When adsorbed NbCl5 on a bare monoclinic HfO2 (-111) surface (coverage 0.76 per nm², intact) is calculated with r2SCAN+rVV10 (remark: at best metastable, as a reacted form is lower in r2SCAN+rVV10), the minimum Cl-Hf distance between adsorbate Cl and surface Hf is 2.68 Å, the minimum Nb-O distance between adsorbate Nb and surface O is 1.86 Å and the largest Nb-Cl bond length change, adsorbed minus free molecule is 0.216 Å.